Computed values

Formula; Symmetry; Functional; Result; measured
Pb2Ni2HfSc; P-4m2, tetragonal; r2SCAN meta-GGA; E_f -0.42 eV per atom; -
HfMgN2; R-3m, rhombohedral; r2SCAN meta-GGA; V/N 11.2 Å³ per atom; -
silicon (dopant: boron, concentration: 10^20.7 atoms/cm³, growth temperature: 1200 °C); -; VASP (PBEsol); "log10 of the hole concentration in cm⁻³ 20.70; acceptor binding energy 0.0263 eV; chemical potential excess over saturation 0.235 eV"; -
BAs with 15% BP, doped with 10^18.82 cm⁻³ Be, grown at 900 °C with anion share 0.33; -; HSE (25% exact exchange, 33% in cubic BN) defect energies in mass action; "log10 of the hole concentration in cm⁻³ 18.82; log10 of the solubility limit in cm⁻³ 18.96; chemical potential excess over saturation -0.0635 eV"; -
BaCN2; R-3m, rhombohedral; r²SCAN+rVV10; theoretical bandgap 3.07 eV; -
V2Mg2O7; C2/m, monoclinic; r²SCAN+rVV10; E_f -2.80 eV per atom; V2Mg2O7 (phase not stated): formation enthalpy -2842.2 kJ/mol, or -2.6779 eV/atom (298 K)
NV⁻ colour centre in diamond with strain components (+0.8%, +2%, 0%); -; VASP (PBE); "zero-field splitting D 2746 MHz; electron–nuclear dipolar coupling b for the ¹³C nucleus at C1 26.3 MHz"; -
BeIr5Sc2B2; P4/mbm, tetragonal; r2SCAN meta-GGA; V/N 12.7 Å³ per atom; -